When BaPbTi2O6 in Pmc21 (2 + 2 superlattice) is calculated with GGA-PBEsol, the average nearest-neighbor distance around Pb (CN = 12) is 2.819 Å.